hexagonal WSe2 [P6_3/mmc], 2H, tensile loading ∥ [0001], uniaxial stress state by rev-vdW-DF2 → σ_true (tension, ε = 12.5%) 1.75 GPa